DFT results

monoclinic RePb2O4F3 (Cc) by r2SCAN+rVV10 → ρ 8.04 g/cm^3, energy above the lowest-energy combination of other phases 29 meV per atom, cohesive energy 4.93 eV atom⁻¹
tetragonal FeKSiO4 (I-4) by r2SCAN+U → ρ 2.70 g/cm^3
Na3BO3 (R-3c) by r²SCAN → ρ 2.51 g/cm^3, energy above the lowest-energy combination of other phases 79 meV per atom, cohesive energy 4.63 eV atom⁻¹
orthorhombic K2SiAs2 (Ibam) by r2SCAN+rVV10 → ρ 2.94 g/cm^3, energy above the lowest-energy combination of other phases -87 meV per atom, cohesive energy 3.14 eV atom⁻¹
tetragonal Mn4LuGe2 (P4_2/mnm) by r²SCAN → ρ 7.77 g/cm^3, energy above the lowest-energy combination of other phases -36 meV per atom, cohesive energy 3.98 eV atom⁻¹, Fermi-level density of states 0.49 per eV per atom
cubic Ru2NbTi (Fm-3m) by GGA-PBE → ρ 9.29 g/cm^3, energy above the lowest-energy combination of other phases 6 meV per atom, cohesive energy 6.91 eV atom⁻¹, Fermi-level density of states 0.99 per eV per atom
hexagonal HfAl2ZnN4 (P6_3mc) by r²SCAN → ρ 6.53 g/cm^3, cohesive energy 5.66 eV atom⁻¹
CoCrO4 (I-4) by r²SCAN → ρ 2.45 g/cm^3, cohesive energy 4.84 eV atom⁻¹ [expt.: CoCrO4 (phase not stated): density 4 g/cm³ (298 K)]